Simulation summary

## TaNi2AlGe2 [I4mm]
HSEsol results
remark: doubtful: the cell and its end members may not have kept one structure
energy of mixing from TaNi2Al3 and TaNi2Ge3 in the P4/mmm structure: -52.12 meV/atom